Computed values

When InLiSe2 (No. 33) is calculated with r²SCAN+rVV10, the rms displacement at 298 K (Li, a) is 0.161 Å, the rms displacement at 298 K (Li, b) is 0.158 Å, the rms displacement at 298 K (Li, c) is 0.162 Å, the rms displacement at 298 K (In, a) is 0.126 Å, the rms displacement at 298 K (In, b) is 0.129 Å and the rms displacement at 298 K (In, c) is 0.127 Å.

We ran r²SCAN+rVV10 on beta-V2O5 (P21/m) (at 300 K) and found that its lattice thermal conductivity is 6.9 W/(m K), its isotopically pure lattice thermal conductivity is 6.9 W/(m K), its lattice thermal conductivity in 100 nm grains is 5.1 W/(m K), its lattice thermal diffusivity is 2.6 mm²/s, its isochoric heat capacity is 2.65 MJ/(m³ K) and its heat capacity weighted anharmonic linewidth percent of frequency is 2.3. Experimentally, V2O5 (Pmmn) has a thermal conductivity of 4.4 W/(m K) (298 K).

We ran DFT (r2SCAN) on Sr3TeO6 (P21/c) (at 600 K) and found that its lattice thermal conductivity within one 100 nm grain (a) is 1.1 W/(m K), its lattice thermal conductivity within one 100 nm grain (b) is 1.1 W/(m K) and its lattice thermal conductivity within one 100 nm grain (c) is 1.2 W/(m K).

When La2MgO6Ru (No. 148) (300 K) is calculated with DFT (r2SCAN), the frequency below which heat is carried in 100 nm grains (50%) is 83 cm-1 and the frequency below which heat is carried in 100 nm grains (90%) is 476 cm-1.